Calculated properties

DFT (PBEsol) run on HfN (space group P63/mmc), +0.5% biaxial strain in the (0001) plane finished: unit-cell parameter a = 3.146 angstrom, unit-cell parameter c = 5.388 angstrom, density = 13.84 g/cc, average nearest-neighbor distance = 2.261 angstrom, smallest first-neighbour distance of hafnium = 2.261 angstrom, largest Hf–ligand distance in the first coordination shell = 2.261 angstrom [measured: unstrained HfN (cubic, Fm-3m): density 13.8 g/cm³ (298 K)]